Simulation summary

With r²SCAN, we obtain for a dilute F solute in Hf11N12 (P-1) a heat of solution of F on N's site of -1.76 eV, a heat of solution of F on N's site at saturation of 2.95 eV and a change of volume by one atom of F on N's site of 3.0 Å³. With r²SCAN, we obtain for a dilute F solute in ZrTi7N8 (Fm-3m) a heat of solution of F on N's site of -3.77 eV, a heat of solution of F on N's site at saturation of 1.04 eV and a change of volume by one atom of F on N's site of 5.1 Å³. With r²SCAN, we obtain for an isolated F solute atom in Ga2Hf5N3 (#166) a heat of solution of F on N's site of -2.01 eV, a heat of solution of F on N's site at saturation of 2.92 eV and a change of volume by one atom of F on N's site of 4.5 Å³. With PBEsol, we obtain for an isolated F solute atom in Zr2TiN3 (#71) a heat of solution of F on N's site of -2.90 eV, a heat of solution of F on N's site at saturation of 1.48 eV and a change of volume by one atom of F on N's site of 4.0 Å³. With LDA, we obtain for an isolated F solute atom in Hf2AlN MAX phase (#194) a heat of solution of F on N's site of -1.89 eV, a heat of solution of F on N's site at saturation of 3.06 eV and a change of volume by one atom of F on N's site of 1.6 Å³.